DFT results

Formula	Space group	Case	Theory	Remark	Result	experiment
Ca3Y	Cmmm	at 8 GPa	TPSS	-	density of electronic states g(E) within roughly 0.2 eV on either side of the Fermi level 1.460 states/eV per atom; mean magnitude of the group velocity on the Fermi surface 1.692 10⁵ m/s	-
SnSiAs2	I-42d	-	WC	-	density of electronic states g(E) within roughly 0.2 eV on either side of the Fermi level 0.121 states/eV per atom	-
FePt2Pd6	C2/m	+4.5% [001]/[010] shear strain	DFT (r2SCAN)	-	density of electronic states g(E) within roughly 0.2 eV on either side of the Fermi level 0.894 states/eV per atom; spin polarisation in the vicinity of the Fermi level -23.16 %; largest atomic spin magnetic moment 3.609 Bohr magnetons; E(ε) − E(0) 8.793 meV/atom; shear stress 4.219 GPa	-
CrAg3	Pm-3m	-	r2SCAN+rVV10	-	density of electronic states g(E) within roughly 0.2 eV on either side of the Fermi level 0.281 states/eV per atom; mean magnitude of the group velocity on the Fermi surface 8.680 10⁵ m/s; spin polarisation in the vicinity of the Fermi level -26.01 %; largest atomic spin magnetic moment 4.087 Bohr magnetons	-
YAl2Ga6	P6/mmm	-	TM	-	density of electronic states g(E) within roughly 0.2 eV on either side of the Fermi level 0.393 states/eV per atom	-
Ni3AuC	Pm-3m	-	SOGGA	-	density of electronic states g(E) within roughly 0.2 eV on either side of the Fermi level 0.953 states/eV per atom; spin polarisation in the vicinity of the Fermi level 2.17 %; Hill shear modulus 68.92 GPa; Hill Young's modulus E_H 188.8 GPa; elastic stiffness constant C11 388.5 GPa; elastic stiffness constant C12 168.5 GPa	-
L12 FePt3	Pm-3m	under biaxial strain of -0.8% in the (001) plane	SCAN+rVV10	not the ground state	density of electronic states g(E) within roughly 0.2 eV on either side of the Fermi level 0.806 states/eV per atom; mean magnitude of the group velocity on the Fermi surface 4.253 10⁵ m/s; spin polarisation in the vicinity of the Fermi level -20.27 %; largest atomic spin magnetic moment 3.499 Bohr magnetons; E(ε) − E(0) 2.289 meV/atom; mean in-plane stress σ_∥ (positive = tensile) -3.092 GPa	unstrained FePt3 (Cu3Au type, Pm-3m): ordered moment 3.3 μB (for Fe, 0 K, saturation moment)
SnPbAs2	R3m	+2.4% [11-20]/[1-100] shear strain	TPSS	-	density of electronic states g(E) within roughly 0.2 eV on either side of the Fermi level 0.462 states/eV per atom; mean magnitude of the group velocity on the Fermi surface 7.603 10⁵ m/s	-
Sc6CuGa2	P-62m	-	MS1	doubtful: the average over energy may be far from the value at the Fermi level itself, and can even change the other way	density of electronic states g(E) within roughly 0.2 eV on either side of the Fermi level 1.401 states/eV per atom	-
Pd6CoIn2	C2/m	same cell size and shape as Pd6AuIn2	DFT-PBEsol	-	density of electronic states g(E) within roughly 0.2 eV on either side of the Fermi level 0.994 states/eV per atom; spin polarisation in the vicinity of the Fermi level -58.62 %; largest atomic spin magnetic moment 1.927 Bohr magnetons	-
Mo2WCo3AlGe2	Pm	-	r2SCAN+rVV10	-	density of electronic states g(E) within roughly 0.2 eV on either side of the Fermi level 0.856 states/eV per atom	-
Ta2Co3NiSi4	P-4m2	-	DFT-PBEsol	doubtful	density of electronic states g(E) within roughly 0.2 eV on either side of the Fermi level 0.514 states/eV per atom	-
PtNi7	P-6m2	-	DFT (r2SCAN)	-	density of electronic states g(E) within roughly 0.2 eV on either side of the Fermi level 1.415 states/eV per atom; spin polarisation in the vicinity of the Fermi level -78.70 %; largest atomic spin magnetic moment 0.822 Bohr magnetons	-
Ca2InAgTe4	P2/m	-	DFT-PBEsol	-	density of electronic states g(E) within roughly 0.2 eV on either side of the Fermi level 0.241 states/eV per atom	-
Hf3Pb2	P4/mbm	-	DFT-PBEsol	-	density of electronic states g(E) within roughly 0.2 eV on either side of the Fermi level 0.744 states/eV per atom; Hill shear modulus 50.15 GPa; Hill Young's modulus E_H 131.0 GPa; elastic stiffness constant C11 161.3 GPa; elastic stiffness constant C12 102.3 GPa; elastic stiffness constant C13 83.80 GPa	-
Co3Ni2	P4/mmm	under biaxial strain of +2.25% in the (110) plane, other dimensions fixed	DFT-PBEsol	-	density of electronic states g(E) within roughly 0.2 eV on either side of the Fermi level 1.160 states/eV per atom; spin polarisation in the vicinity of the Fermi level -72.88 %; largest atomic spin magnetic moment 1.755 Bohr magnetons; E(ε) − E(0) 16.03 meV/atom; mean in-plane stress σ_∥ (positive = tensile) 10.33 GPa	-